compound  system  theory  remark  result
otherwise H-terminated Si(001)-(2×1)  reaction SiH2Br2(g) → SiH2Br* + Br* (dissociative adsorption) at neighbouring atoms of two dimers in one row (bare Si and bare Si), 2.36 nm² cell  transition-state theory on RPBE//r2SCAN+rVV10  r2SCAN+rVV10 missed its lab check on barriers; a barrierless path may exist  log₁₀ of the rate of crossing the barrier from the gas, per free site, in s⁻¹, at p = 1 Torr and T = 400 °C -0.7; log₁₀ of the rate of crossing the barrier from the gas, per free site, in s⁻¹, at p = 1 Torr and T = 600 °C -0.3; log₁₀ of the rate of crossing the barrier from the gas, per free site, in s⁻¹, at p = 1 Torr and T = 800 °C 0.0; log₁₀ of the rate of crossing the barrier from the gas, per free site, in s⁻¹, at p = 1 Torr and T = 1000 °C 0.2
hydrogen-terminated germanium (111) with one Ge-H bond per top-layer atom  etch step Cl2(g) → Cl (on a further Ge) + Cl (on a further Ge), with the surface's Ge-Ge and Ge-Ge parted, and Ge-H formed (the first reaction of Cl2 near the Ge-Ge back bond of (*Ge)GeCl3; once the site has reacted with 2 HCl), 1.25 nm² cell  transition-state theory on RPBE//r2SCAN+rVV10  r2SCAN+rVV10 missed its lab check on barriers; another bond may react more easily  base-10 logarithm of the reaction rate in s⁻¹ per unoccupied site, starting from the gaseous reactant at 1 Torr and 25 °C -11.4; base-10 logarithm of the reaction rate in s⁻¹ per unoccupied site, starting from the gaseous reactant at 1 Torr and 250 °C -5.2; base-10 logarithm of the reaction rate in s⁻¹ per unoccupied site, starting from the gaseous reactant at 1 Torr and 600 °C -1.7
hydroxylated (101) surface of α-cristobalite SiO2, 4.9 OH nm⁻², all single silanols  reaction O-Cr(C5H5)* + H2O → O-Cr(OH)* + CpH (co-reactant's ligand exchange; following O-H* + CrCp2 → O-Cr(C5H5)* + CpH; the grafted Cr is bonded to one O and one OH of the surface), 1.63 nm² cell  transition-state theory on r2SCAN+rVV10  this method missed its lab check on barriers; a lower path may exist; the products lie above the transition state  log₁₀ of the rate of crossing the barrier from the gas, per free site, in s⁻¹, at p = 1 Torr and T = 100 °C 0.4; log₁₀ of the rate of crossing the barrier from the gas, per free site, in s⁻¹, at p = 1 Torr and T = 200 °C 0.5; log₁₀ of the rate of crossing the barrier from the gas, per free site, in s⁻¹, at p = 1 Torr and T = 300 °C 0.6; log₁₀ of the rate of crossing the barrier from the gas, per free site, in s⁻¹, at p = 1 Torr and T = 400 °C 0.6; base-10 logarithm of the rate constant (s⁻¹) at 100 °C, with the adsorbed state as the initial state 0.7; base-10 logarithm of the rate constant (s⁻¹) at 200 °C, with the adsorbed state as the initial state 3.0
β-Si3N4(0001) slab capped with 6.0 NH2/nm² and 6.0 NH/nm²  etch step (*N)GeF3 + HF(g) → *NH + GeF4(g) (HF breaking the last Ge-N back bond; once the site has reacted with 2 HF; Ge in place of the reacting Si atom; the site also has a dative bond to *NH; the site also has a dative bond to *NH2), 1.50 nm² cell  transition-state theory on RPBE//r2SCAN+rVV10  r2SCAN+rVV10 missed its lab check on barriers; a higher saddle may lie on the way; other bonds change too; the reference surface relaxed to a lower form  base-10 logarithm of the reaction rate in s⁻¹ per unoccupied site, starting from the gaseous reactant at 1 Torr and 25 °C -15.0; base-10 logarithm of the reaction rate in s⁻¹ per unoccupied site, starting from the gaseous reactant at 1 Torr and 250 °C -7.0; base-10 logarithm of the reaction rate in s⁻¹ per unoccupied site, starting from the gaseous reactant at 1 Torr and 600 °C -2.6; log10 of the forward rate constant (s⁻¹) at 25 °C, starting from the adsorbed reactant -10.2; log10 of the forward rate constant (s⁻¹) at 250 °C, starting from the adsorbed reactant 0.1; log10 of the forward rate constant (s⁻¹) at 600 °C, starting from the adsorbed reactant 5.7
α-Al2O3(0001) bearing 15.3 bridging OH per nm² (hydroxylated)  reaction O-H* + TiI4 → O-TiI3* + HI (first ligand exchange), 1.37 nm² cell  transition-state theory on rev-vdW-DF2//r2SCAN+rVV10  r2SCAN+rVV10 missed its lab check on barriers; a higher saddle may lie on the way  base-10 logarithm of the forward reaction rate (s⁻¹ per vacant site) for the gaseous reactant at 1 Torr and 300 °C 0.8; base-10 logarithm of the forward reaction rate (s⁻¹ per vacant site) for the gaseous reactant at 1 Torr and 400 °C 0.7; log_10 k(100 °C) for barrier crossing by the adsorbed reactant (k in s⁻¹) -5.4; log_10 k(200 °C) for barrier crossing by the adsorbed reactant (k in s⁻¹) -1.4; log_10 k(300 °C) for barrier crossing by the adsorbed reactant (k in s⁻¹) 1.1; log_10 k(400 °C) for barrier crossing by the adsorbed reactant (k in s⁻¹) 3.0